With r2SCAN+rVV10, we obtain for 1T-manganese diselenide (remark: without LO-TO splitting) a top zone-centre optical mode of 293 cm-1.